With DFT-r2SCAN, we obtain for a MgIn contact to AlN(000-1) an areal energy density of the interface of 1.72 J m-2. With r2SCAN+rVV10, we obtain for P6<sub>3</sub>/mmc Ti<sub>3</sub>SiC<sub>2</sub>(0001) on Fm-3m CoSi<sub>2</sub>(110) a W<sub>sep</sub> of 4.82 J m-2, a minimum distance across the interface d<sub>min</sub> of 2.31 Å and a work function of Ti<sub>3</sub>SiC<sub>2</sub> minus that of CoSi<sub>2</sub> of -0.18 eV. With r2SCAN+rVV10, we obtain for Ni(111) on TiSi(210) an interfacial distance of 1.64 Å. Calculations on I4<sub>1</sub>md NbAs(101) on P6<sub>3</sub>/mmc MoTe<sub>2</sub>(0001) with r2SCAN+rVV10 (remark: this method failed a lab check: work of separation) yield a W<sub>sep</sub> of 0.62 J m-2. With r2SCAN+rVV10, we obtain for Pm-3m Ni<sub>3</sub>Si(100) on R3c LiNbO<sub>3</sub>(11-20) a minimum distance across the interface d<sub>min</sub> of 1.85 Å and an interfacial dipole energy of 0.52 eV. With r2SCAN+rVV10 with HSE06 band edges, we obtain for R-3m NaInS<sub>2</sub>(10-14) on F-43m GaAs(110) a valence band offset E<sub>v</sub>(NaInS<sub>2</sub>) − E<sub>v</sub>(GaAs) of -1.89 eV and a conduction band offset E<sub>c</sub>(NaInS<sub>2</sub>) − E<sub>c</sub>(GaAs) of -0.39 eV. With r2SCAN+rVV10, we obtain for P6<sub>3</sub>/mmc Ti(0001) on F-43m AlSb(111)B (remark: this method failed a lab check: work of separation) a W<sub>sep</sub> of 3.01 J m-2. With r2SCAN+rVV10 with HSE06 band edges, we obtain for 1L-WSi<sub>2</sub>N<sub>4</sub>/1L-W<sub>0.5</sub>Mo<sub>0.5</sub>Se<sub>2</sub> (remark: this method failed a lab check: barrier for holes) a valence band offset E<sub>v</sub>(W0.5Mo0.5Se2) − E<sub>v</sub>(WSi2N4) of 0.285 eV. Calculations on 1L PdS<sub>2</sub> in contact with TiN(110) with r2SCAN+rVV10 with HSE06 band edges (remark: the sheet didn't stay whole; this method failed a lab check: a barrier's change between two contacts, against spectra) yield a Schottky barrier height for electrons of 0.832 eV and a Schottky barrier height for holes of 1.405 eV. Calculations on a Pd contact to GaP(100) with r2SCAN with HSE06 band edges (remark: this method failed a lab check: a barrier's change between two contacts on one III–V crystal; this method failed a lab check: a barrier's change between two nitrides or other such compounds on Si or Ge) yield a Schottky barrier height for electrons of 1.33 eV and a Schottky barrier height for holes of 0.91 eV. Experiment gives Pd on GaP a Schottky barrier for electrons of 1.33 eV (single crystal, (100) face, 3.8e+17 carriers per cm³, 300 K, 20-45 A Pd interlayer under Au, chemically deposited, photoelectric threshold). Calculations on P4<sub>2</sub>/mnm GeO<sub>2</sub>(100) on Fm-3m Li<sub>2</sub>Se(110) with r2SCAN+rVV10 with HSE06 band edges yield a valence band offset E<sub>v</sub>(GeO<sub>2</sub>) − E<sub>v</sub>(Li<sub>2</sub>Se) of -1.50 eV and a conduction band offset E<sub>c</sub>(GeO<sub>2</sub>) − E<sub>c</sub>(Li<sub>2</sub>Se) of -1.43 eV. With r2SCAN with hybrid band edges, we obtain for SiGe<sub>3</sub> covered by Dy<sub>2</sub>Si<sub>2</sub>O<sub>7</sub> (remark: a learned potential made the glass; this method failed its lab check; 4f levels left out) a conduction band offset (Dy<sub>2</sub>Si<sub>2</sub>O<sub>7</sub> minus SiGe<sub>3</sub>) of 3.109 eV and a valence band offset (barrier for holes from SiGe<sub>3</sub> into Dy<sub>2</sub>Si<sub>2</sub>O<sub>7</sub>) of 3.332 eV. Calculations on an Y<sub>5</sub>Si<sub>3</sub> contact to Si(111), with segregated Se with r2SCAN with HSE06 band edges (remark: this method failed its lab check) yield a Schottky barrier height for electrons of 0.28 eV and a Schottky barrier height for holes of 0.84 eV. With DFT-r2SCAN, we obtain for a RhAs contact to AlGaN<sub>2</sub>(10-10) an areal energy density of the interface of 1.95 J m-2. With DFT-r2SCAN, we obtain for K as an interstitial at the interface of SiO2 on 4H-SiC(0001) (0.58×10¹⁴ per cm²) (remark: an idealized interface; this method failed its lab check) an E<sub>seg</sub> (bulk 4H-SiC → interface) of -12.65 eV and a dopant-induced potential step at the SiO<sub>2</sub>/SiC interface (positive when SiO<sub>2</sub> bands rise relative to SiC) of -1.27 eV. With r2SCAN+rVV10 with HSE06 band edges, we obtain for Pt<sub>3</sub>Sn(111) on La<sub>2</sub>O<sub>3</sub>(0001) a Schottky barrier height for electrons of 2.91 eV. Calculations on a TiSi contact to AlN(10-10) with r2SCAN with HSE06 band edges (remark: this method failed its lab check) yield a Schottky barrier height for electrons of 2.54 eV and a Schottky barrier height for holes of 3.07 eV. With r2SCAN+rVV10, we obtain for P4mm BaTiO<sub>3</sub>(110) on R-3m SrCN<sub>2</sub>(01-12) a W<sub>sep</sub> of 1.42 J m-2 and a minimum distance across the interface d<sub>min</sub> of 2.23 Å. With r2SCAN+rVV10 with HSE06 band edges, we obtain for F-43m ZnS(110) on F-43m BAs(110) a valence band offset E<sub>v</sub>(ZnS) − E<sub>v</sub>(BAs) of -1.63 eV and a conduction band offset E<sub>c</sub>(ZnS) − E<sub>c</sub>(BAs) of 0.02 eV. With r2SCAN with hybrid band edges, we obtain for amorphous Mg0.6Sr0.4O1 on 4H-SiC (remark: a learned potential made the glass) a valence band offset (barrier for holes from 4H-SiC into Mg<sub>0.6</sub>Sr<sub>0.4</sub>O<sub>1</sub>) of 2.009 eV. With HSE06+SOC, we obtain for ZnS0.6875Te0.3125/Hg0.0625Mg0.9375S on GaAs(001) a conduction band offset E<sub>c</sub>(Hg<sub>0.0625</sub>Mg<sub>0.9375</sub>S) − E<sub>c</sub>(ZnS<sub>0.6875</sub>Te<sub>0.3125</sub>) of 0.042 eV, a valence band offset E<sub>v</sub>(ZnS<sub>0.6875</sub>Te<sub>0.3125</sub>) − E<sub>v</sub>(Hg<sub>0.0625</sub>Mg<sub>0.9375</sub>S) of 1.734 eV, a calculated band gap E<sub>g</sub> of ZnS<sub>0.6875</sub>Te<sub>0.3125</sub> of 2.033 eV and a calculated band gap E<sub>g</sub> of Hg<sub>0.0625</sub>Mg<sub>0.9375</sub>S of 3.809 eV. Calculations on Fm-3m Na<sub>2</sub>Te(111) on Fm-3m Li<sub>2</sub>Se(111) with r2SCAN+rVV10 with HSE06 band edges yield a valence band offset E<sub>v</sub>(Na<sub>2</sub>Te) − E<sub>v</sub>(Li<sub>2</sub>Se) of 0.51 eV and a conduction band offset E<sub>c</sub>(Na<sub>2</sub>Te) − E<sub>c</sub>(Li<sub>2</sub>Se) of -0.44 eV. Calculations on 1L SnS in contact with In(101) with r2SCAN+rVV10 yield a rigid work of separation of 0.500 J m-2, an interlayer distance of 3.147 Å, a contact work function of 3.934 eV and an E<sub>vac</sub>(with sheet) − E<sub>vac</sub>(without sheet) of -0.086 eV. Calculations on a RuAl contact to AlP(110) with DFT-r2SCAN yield an areal energy density of the interface of 0.93 J m-2. With r2SCAN with HSE06 band edges, we obtain for a Ti<sub>2</sub>Ga<sub>3</sub> contact to c-BN(110) (remark: this method failed its lab check) a Schottky barrier height for electrons of 2.65 eV and a Schottky barrier height for holes of 3.13 eV. Calculations on HfO<sub>2</sub> covered by crystalline Hf<sub>3</sub>TaC<sub>4</sub>, interfacial oxygen 7 nm⁻² with r2SCAN with HSE06 band edges (remark: a learned potential made the glass; doubtful) yield a Schottky barrier height for holes of 4.456 eV. Calculations on Fd-3m MgAl<sub>2</sub>O<sub>4</sub>(100) on Fm-3m Pt(100) with r2SCAN+rVV10 (remark: an idealized interface; this method failed its lab check) yield an inverse interfacial capacitance density in the static limit of -0.7 m²/F and a relaxed-ion interfacial contribution to the equivalent oxide thickness of -0.2 Å. With r2SCAN+rVV10 with HSE06 band edges, we obtain for I4/mmm VNi<sub>3</sub>(101) on top of R-3m KSmS<sub>2</sub>(10-14) (remark: this method failed a lab check: a barrier's change between two metals on one substrate; 4f levels left out) a Schottky barrier height for electrons of 0.89 eV and a Schottky barrier height for holes of 2.20 eV. Calculations on Al<sub>2</sub>O<sub>3</sub> covered by largely disordered LuW, interfacial oxygen 4.5 nm⁻² with DFT-r2SCAN (remark: a learned potential made the glass) yield a work function of the metal surface exposed by separating the interface of 3.262 eV. Calculations on an YCu<sub>5</sub> contact to Ge(100) with DFT-r2SCAN yield an areal energy density of the interface of 0.17 J m-2. Calculations on a TiPt<sub>8</sub> contact to GaN(10-10) with r2SCAN with HSE06 band edges (remark: this method failed its lab check) yield a Schottky barrier height for electrons of 1.07 eV and a Schottky barrier height for holes of 2.09 eV. With r2SCAN+rVV10 with HSE06 band edges, we obtain for C2/c Ba2ZnO3(001) on P4mm BaTiO3(100) a valence band offset E<sub>v</sub>(Ba<sub>2</sub>ZnO<sub>3</sub>) − E<sub>v</sub>(BaTiO<sub>3</sub>) of -0.54 eV and a conduction band offset E<sub>c</sub>(Ba<sub>2</sub>ZnO<sub>3</sub>) − E<sub>c</sub>(BaTiO<sub>3</sub>) of 0.64 eV.